{"compound": "wurtzite ZnO with Li on 4.17% of the cation sites and Al on 4.17% of the cation sites", "system": "stress-free, one quasi-random Zn44Li2Al2O48 cell, single domain", "method": "r2SCAN+rVV10", "remark": "not checked against measurements", "piezoelectric stress constant e33 [C/m2]": 1.31, "piezoelectric stress constant e31 [C/m2]": -0.66, "piezoelectric stress constant e15 [C/m2]": -0.51, "e31,f [C/m2]": -1.34}
{"compound": "bare Mo(110)", "system": "inhibitor layer of butylphosphonic acid (bound by BuPO3H2 → PC4H10O3* + ½ H2), 1.54 nm² cell", "method": "RPBE//r2SCAN+rVV10", "remark": "r2SCAN+rVV10 missed its lab check on layers' densities and losses; its electronic state is in doubt", "coverage-dependent reaction energy per added molecule (5.9 to 6.5 molecules per nm²) [eV]": 7.47}
{"compound": "amorphous InGaZnO4 (cooled at 3 K/ps)", "system": "O atom (bonded to 1 Ga and 3 Zn at 1.89 to 2.03 Å), defect-free, quenched sample 4", "method": "r2SCAN", "remark": "such values missed their lab check; a learned potential made the glass", "¹⁷O quadrupolar coupling constant C_Q [MHz]": 1.84, "electric-field-gradient (EFG) asymmetry η": 0.30}
{"compound": "a-MoO3 with 4.1 OH/nm² (Mo native oxide model)", "system": "tetrakis(dimethylamido)hafnium adsorbed on a full inhibitor layer of (dimethylamino)trimethylsilane (bound by SiMe3(NMe2) + H* → SiC3H9* + C2H7N; 2.7 per nm²), 1.46 nm² cell", "method": "transition-state theory on rev-vdW-DF2//r2SCAN+rVV10", "remark": "not checked against measurements; one patch of a glass that a learned potential made; with estimated vibrations", "log10(k_des/s⁻¹) for molecular desorption at 150 °C": 12.3}
{"compound": "α-cristobalite SiO2(101) with 4.9 single silanols per nm²", "system": "reaction O-Ru(C5H5)* + H2O + H2O → O-Ru(OH)* + CpH + H2O (co-reactant's ligand exchange; following O-H* + RuCp2 → O-Ru(C5H5)* + CpH; the grafted Ru is bonded to one O and one OH of the surface), 1.63 nm² cell", "method": "r2SCAN+rVV10", "bond distance of the new Ru-O bond in the product state [angstrom]": 1.94}
{"compound": "the product complex of the gas-phase reaction Hf(N(CH3)2)4 + cyclo[NHSiH2NHSiH2] → Hf(cyclo[NSiH2NHSiH2])(N(CH3)2)3 + HN(CH3)2", "system": "singlet; second reactant: a molecular model of a silazane ring of two Si; surface modeled: silicon nitride", "method": "PW6B95-D3(BJ)//ωB97X-D3(BJ)", "remark": "not checked against measurements; a structure keeps a stray imaginary mode", "enthalpy minus the summed enthalpies of the isolated reactants, all at 298 K [kJ mol⁻¹]": -101.0}
{"compound": "clean Cu(111) surface", "system": "reaction C5H4N* + H2O → pyridine + OH* at a full inhibitor layer of pyridine (bound by pyridine → C5H4N* + ½ H2; 4.7 per nm²), 1.48 nm² cell", "method": "r2SCAN+rVV10", "ZPE correction to the transition-state energy, relative to the separated reactants [eV]": -0.02}
{"compound": "B-for-Si substitution at the (211) twin boundary in C11b MoSi2", "system": "one solute atom per 0.85 nm²", "method": "PBEsol", "remark": "not checked against measurements", "Rice-Wang strengthening energy per solute atom (positive = strengthening, negative = embrittling), solute in its most stable site on either fracture surface [eV]": 0.56}
{"compound": "amorphous 3:1:2 indium-gallium-zinc oxide", "system": "12 Ga atoms, defect-free, quenched sample 1", "method": "r2SCAN", "remark": "not checked against measurements; a learned potential made the glass", "initial-state Ga 1s XPS shift (std. dev. over atoms) [eV]": 0.24, "most negative initial-state Ga 1s XPS chemical shift from the mean binding energy [eV]": -0.44, "max. initial-state Ga 1s BE shift (vs. the mean of these Ga atoms) [eV]": 0.36}
{"compound": "HfO2 (Pca2₁)", "system": "(111) film at +1% biaxial strain, uniform polarization reversal through the tetragonal structure", "method": "r2SCAN+rVV10", "average anion displacement relative to the cations [angstrom]": 0.555, "anion effective charge Z_eff averaged over its displacement [e]": -1.94}
{"compound": "α-aluminum(III) oxide", "system": "point defect Rh_i, net spin 0 μB at charge -1 and 1 μB at charge -2", "method": "DD-r2SCAN", "remark": "the same atoms are lower as another defect", "(-/2-) thermodynamic transition level above the valence band edge [eV]": 8.82, "(-/2-) thermodynamic transition level below the conduction band edge [eV]": 1.33}
{"compound": "Ce-doped polar orthorhombic HfO2 (Pca2₁) with Ce on 6.25% of cation sites", "system": "(001) film at +2% biaxial strain, one quasi-random Hf30Ce2O64 cell, single domain, axis 1 the long one and 3 along the polarization as counted from fluorite", "method": "r2SCAN", "remark": "not checked against measurements", "d33,f along the film normal [pm/V]": -6.01}